First-principles data

Q: What does LDA give for Cd6S5Te (C2, #5) (remark: doubtful: it includes the strain energy of another functional's geometry)?
A: The enthalpy of formation is -0.60 eV atom⁻¹.

Task: estimate the PBEsol result for Li2HgSiS3Se (Cm).
Answer: static k value 10.6

Q: What does PBEsol give for CuBiO2 (P2_1/m, #11) (-1.5% biaxial strain in the (001) plane) (remark: doubtful)?
A: The average high-frequency dielectric constant is 7.450 and the directionally averaged long-wavelength refractive index is 2.730.

Task: estimate the HSE06+D3 result for C17H22B10 (P-1) (at 2 GPa).
Answer: me* 3.29 m_e

Q: What does PBE+U give for RbMnPO4 (P2_1, #4)?
A: The net spin moment is 0.00 μB per atom.

Q: What does r²SCAN give for Cu4InGaAl2S8 (Amm2, #38) (-2% uniaxial strain along [100])?
A: The longest In bond length in the first coordination shell is 2.463 Å and the mean ε_trans is 0.622 %.

Task: estimate the HSE06 result for MgCdSn2Sb4 (I-4, #82).
Answer: me* 0.04 m_e

Task: estimate the r²SCAN result for RbSbSeTe (R3m, #160) (remark: doubtful).
Answer: directional harmonic mean hole mass ⟨1/mh*⟩⁻¹ 0.790 m_e

Q: What does PBEsol give for V3Zn (Pm-3m, #221)?
A: The net spin moment is 0.08 μB per atom.

Q: What does TM give for MgCd2ZnSe4 (P1)?
A: The computed direct gap Eg,dir is 1.357 eV.

Q: What does r²SCAN give for V7Ni (Im-3m, #229)?
A: The mean atomic volume is 12.8 Å3/atom.

Q: What does PBEsol give for Fe2Ir (Cmcm) (remark: not the ground state)?
A: The length of lattice vector a is 2.582 Å, the unit cell dimension b is 13.16 Å, the c lattice constant is 4.009 Å, the mass per unit volume is 14.82 g/cm3 and the average nearest-neighbor distance ⟨dNN⟩ is 2.483 Å.

Task: estimate the HSE06+D3(BJ) result for CH7N7O4 (Pc, #7) (+3.6% biaxial strain in the (001) plane, other dimensions held).
Answer: me* 6.46 m_e

Q: What does AM05 give for Cu3ZnAl2 (Imma, #74) (remark: doubtful: it includes the strain energy of another functional's geometry)?
A: The relative energy E_rel (reference: Immm structure) is 1.20 meV/atom.

Q: What does rVV10 give for C10H8Br2F2N2Pt (P-1) (at 0.5 GPa) (remark: doubtful)?
A: The directional harmonic mean hole mass ⟨1/mh*⟩⁻¹ is 3.530 m_e.

Task: estimate the EV93 result for Ca3CdS4 (Pmmm, #47).
Answer: computed direct gap Eg,dir 2.735 eV